compound  case  theory  remark  frequency of the a-polarised soft phonon [1/cm]  soft-mode frequency along the b axis [1/cm]  soft-mode frequency (E ∥ c) [1/cm]  proportion of the ionic dielectric response along a arising from the soft phonon  soft-mode dielectric strength normalised to the sum over all polar phonons (E ∥ b)  soft-mode fraction of the ionic dielectric constant along c
rutile-type TiO2  (101) film at +2% biaxial strain, space group P1, the ideal rutile cell's axes  DFT-LDA  the same calculation in r2SCAN+rVV10 missed its lab check; its symmetry isn't settled; r2SCAN+rVV10 missed a lab check of how strain shifts anatase's soft mode; undoped rutile TiO2 comes out much too soft  67  78  67  0.14  0.33  0.19